Computed values

With r2SCAN meta-GGA, we obtain for Na2Si2O5 (Ccc2) (+1% biaxial strain in the (001) plane, other dimensions held) a mean nearest-neighbour distance of 1.770 angstrom, a shortest bond length from O to its first coordination sphere of 1.591 angstrom and a longest center-to-vertex distance in the O coordination polyhedron of 1.649 angstrom. Calculations on TiPtS2Se2 (P2/m) with optB88-vdW yield a volume of 21.4 Å³ per atom.